Computed values

r²SCAN gives CaMoO₃F₂ (space group Cc) a cell volume per atom of 14.5 Å3/atom.
HSE predicts that KLiO (space group Cmce) has a formation energy of -1.43 eV per atom.
r²SCAN predicts that NiCr2Se3S (space group Cm) has a me* of 1.35 m_0.
r²SCAN gives KBrO3 (space group R3m) (remark: without LO-TO splitting) a highest-frequency Γ mode without LO–TO splitting of 765 cm-1.
r²SCAN+rVV10, for the best-conducting or the mean polarisation gives MgZr₂CF₄ (space group R3̄m) a lowest plasmon energy ħω_p (highest-conductivity or averaged polarization) of 2.56 eV.
r²SCAN+rVV10 predicts that LiMg₃InTe₄ (space group P3m1) has a cell volume per atom of 31.6 Å3/atom.
GGA-PBE gives Lu₃Ni₄Ir₂B₃ (space group C2) a density of 11.72 g/cm^3, an E_hull (compound itself excluded from the hull) of 6 meV per atom, an energy of cohesion of 6.04 eV per atom and a D(EF) of 0.34 per eV per atom.
r²SCAN predicts that Ba₂LuPaO₆ (space group Fm3̄m) has a computed band gap Eg of 3.62 eV.
r²SCAN+rVV10 gives Ca(OH)I (space group P3m1) a cell volume per atom of 19.1 Å3/atom.
r²SCAN+rVV10 gives InGeSbSe₄ (space group R3m) a magnetic moment per atom of 0.00 Bohr magnetons per atom.
r²SCAN predicts that SrAlSiH (space group P3m1) has a density of 3.12 g/cm^3 and an E_hull (compound itself excluded from the hull) of -55 meV per atom.
r²SCAN+rVV10 gives KMo₂TcTe₃ (space group P2₁/m) a density of 6.51 g/cm^3, an E_hull (compound itself excluded from the hull) of 26 meV per atom, an energy of cohesion of 4.39 eV per atom and a D(EF) of 0.53 per eV per atom.
phonons alone in r²SCAN, at 300 K gives MgCoSi (space group P4/nmm) an electron mean free path λ at 300 K (r2SCAN) of 11.6 nm.
r²SCAN, of the electrons alone, at long wavelengths predicts that neodymium orthotantalate (NdTaO₄) (space group Cmc2₁) has an index of refraction (n) of 2.152 and a n_max − n_min of 0.062.
HSE predicts that Cs₂LiScCl₆ (space group P3̄m1) has a computed band gap Eg of 5.47 eV.
r²SCAN gives PbYBiSe₄ (space group P2/m) a magnetic moment per atom of 0.00 Bohr magnetons per atom.
r²SCAN+rVV10, harmonic gives Sc₂Ta₄O₂Se₁₁ (space group P1̄) a softest optical mode frequency at the Γ point (r2SCAN, negative for an unstable mode) of 21 cm-1, a highest Γ-point phonon frequency without LO-TO splitting (r2SCAN) of 852 cm-1, a lowest cell-doubling phonon frequency (r2SCAN, negative if imaginary) of 12 cm-1, a r²SCAN minimum phonon frequency (negative if imaginary, otherwise set to 0) of 0 cm-1, a maximum phonon frequency (dispersion-corrected r2SCAN) of 858 cm-1 and a mode-averaged phonon frequency ω_avg from the r2SCAN meta-GGA of 180 cm-1.
r²SCAN+rVV10 gives CaTl₂Bi₂Se₂ (space group R3̄m) a density of 7.60 g/cm^3, an E_hull (compound itself excluded from the hull) of 36 meV per atom and an energy of cohesion of 3.30 eV per atom.
r²SCAN gives ZrTiNi₂P₂ (space group P2₁/m) a density of 6.66 g/cm^3, an E_hull (compound itself excluded from the hull) of 45 meV per atom, an energy of cohesion of 5.56 eV per atom and a D(EF) of 0.51 per eV per atom.
r²SCAN+rVV10 gives (HF)₃(NF₃) (space group R3) a computed Eg^dir of 7.50 eV.
HSE predicts that TiGe₂TeF₆ (space group Amm2) has a computed Eg^dir of 1.64 eV.
r²SCAN gives K₂NbO₃(OH) (space group Cc) a cell volume per atom of 13.3 Å3/atom.
GGA-PBEsol gives Pt₂CuZn (space group Fm3̄m) a bulk modulus of 218 GPa.
r²SCAN gives SrAg2O2 (space group I41/amd) a computed Eg^dir of 1.79 eV.
anisotropic Eliashberg theory in PBEsol predicts that Hg₃Tl (space group Pm3̄m) has a superconducting transition temperature from anisotropic Eliashberg theory of 2.5 K.
r²SCAN+rVV10 gives MgInSbTe (space group P3m1) a formation energy of -0.47 eV per atom.
r²SCAN predicts that LiSrN (space group P4₂/mmc) has a density of 3.34 g/cm^3, an E_hull (compound itself excluded from the hull) of -16 meV per atom and an energy of cohesion of 3.33 eV per atom.
a learned potential, quasi-harmonic to first order, on a structure that the potential relaxed and DFT didn't gives palladium monogermanide (PdGe) (space group Pnma) a mean linear thermal expansivity at 300 K calculated with a machine-learned force field (MLFF) of 11.3 ppm/°C, a thermodynamic Grüneisen parameter at 300 K computed with a machine-learned interatomic potential of 1.95, a MLIP-predicted isochoric thermal pressure coefficient at 300 K of 4.89 MPa/K, an a-axis CTE at 300 K (MLIP) of 17.9 ppm/°C, a MLIP-predicted axial thermal expansion coefficient αb at 300 K of -4.6 ppm/°C and an αc (300 K, MLIP) of 20.5 ppm/°C.
r²SCAN+rVV10 gives RaHgO₂ (space group R3̄m) a pressure coefficient of the mean refractive index of 13.58 10⁻³ per GPa, a maximum M2 (longitudinal acoustic mode) of 10.41 10⁻¹⁵ s³/kg and a highest value of the Brillouin figure n⁷p²/(ρv) of 226.4 10⁻⁹ m² s/kg.
self-consistent phonons (a learned potential corrected by PBEsol, on DFT's structure as the potential relaxed it when warm) predicts that LiSbTe2 (space group R-3m) (temperature: 600) has a static frequency of the softest superlattice mode at 600 K from SCPH using an interatomic potential corrected to PBEsol of 17 cm-1, a static-limit frequency of the softest cell-doubling zone-boundary mode at 600 K from SCPH with a PBEsol-corrected interatomic potential of 23 cm-1, a static frequency of the lowest zone-centre optic mode at 600 K from SCPH using a potential corrected to PBEsol of 64 cm-1, a static frequency of the lowest zone-center optical phonon, if polar, at 600 K (SCPH, PBEsol-corrected potential) of 64 cm-1, an anharmonicity measure σ at 600 K (SCPH, PBEsol-corrected potential) of 0.49 and an atomic volume at 600 K from SCPH with a PBEsol-corrected machine-learning potential of 28.48 Å3/atom.
r²SCAN gives Cs₃AgGe₄ (space group P4̄m2) a magnetic moment per atom of 0.00 Bohr magnetons per atom.
r²SCAN predicts that ZnHfF6 (space group Fm-3m) (remark: without LO-TO splitting) has a highest-frequency Γ mode without LO–TO splitting of 676 cm-1.